Compound  Symmetry  Case  Functional  Remark  Result
ZrO2:Sc (Pca2₁, 6.25% cation-site substitution, 1.56% of O sites vacant for charge balance)  -  clamped to the polar phase's (001) plane at +1% biaxial strain, in its own lowest orientation, one quasi-random Zr30Sc2O63 cell  r²SCAN+rVV10  not checked against measurements  short lattice constant of the pseudocubic cell 5.036 Å; median of the three pseudocubic lattice parameters 5.111 Å; longest pseudocubic lattice constant 5.313 Å
(110) NiF2  -  reaction Ni* + 2 F* + 2 HCl(g) → Ni vacancy + NiCl2(g) + 2 HF(g) at a top Ni atom (originally bonded to 5 F), 1.20 nm² cell  rev-vdW-DF2//r²SCAN+rVV10  r2SCAN+rVV10 missed its lab check on which materials etch; its electronic state is in doubt  overall ΔE per removed atom 2.94 eV
CHCO/Ru(10-15)  -  -  rev-vdW-DF2  -  total net Bader charge summed over the adsorbate atoms -0.87 e; ΔWF on adsorption, 1.35 nm² per adsorbate 0.01 eV; largest harmonic frequency of the adsorbed species 2949 cm⁻¹
diamond cubic silicon  Fd-3m  osmium interstitial, charge +1, spin 1/2, about D2d symmetry, nucleus: Si with 4 Si at 2.33 to 2.39 Å and 1 Os at 2.46 Å, 2.46 Å from the atom with the most spin, mean of 4 alike  r²SCAN on HSE06 geometries  sensitive to the k-mesh; the isotropic part lacks core polarization  ²⁹Si isotropic hyperfine coupling constant -19.8 MHz; axial component b of the ²⁹Si hyperfine tensor (A∥ = a + 2b) -10.3 MHz
the gas-phase reaction Ti(SiH3)(OMe)3 → Ti(SiH3)(OMe)2 + OMe  -  -  a collision-limit estimate on ωB97M(2)//PBE0-D3(BJ)  not checked against measurements  common logarithm of an upper bound on the high-pressure-limit rate constant in s⁻¹ at 200 °C -28.0; common logarithm of an upper bound on the high-pressure-limit rate constant in s⁻¹ at 300 °C -19.6; common logarithm of an upper bound on the high-pressure-limit rate constant in s⁻¹ at 400 °C -13.7
gas-phase dissociation acnac⁻ → CH3C(O)CHC(CH3)N⁻ + CH3  -  parent molecule: the neutral radical of the 4-methylamino-3-penten-2-onato ligand  ωB97M-V//ωB97X-D3(BJ)  not checked against measurements  dissociation energy (T = 0 K) 3.12 eV
acid attack by aqueous H3O⁺ on the silicon nitride model cluster Si(NH2)2F-NH2 with hydrolysis of its Si–N bond  -  3 further explicit waters, etchant at 1 mol/L, a second alternative to the lowest path found, associative path  DLPNO-CCSD(T)/CBS//B3LYP-D4 plus ωB97M-V/SMD solvation  this method missed its lab check; ωB97M-V's Si-N barriers are far below those from measured etch rates  Gibbs free energy barrier at 25 °C (largest rise from the reactants or any preceding minimum) 55.4 kJ/mol
wurtzite gallium nitride  P63mc  gold-for-gallium substitution, charge +1, 3 unpaired electrons, no free-carrier scattering, averaged over directions  r²SCAN + T-matrix and Boltzmann transport  this method missed its lab check on dopants that give free carriers; the defect's scattering is probably a little low; leaves out scattering by the defect's spin or reorientation  defect concentration n_d that lowers κ_L by 10% at 300 K 2e+18 per cm³; defect concentration n_d that lowers κ_L by 50% at 300 K 4.6e+19 per cm³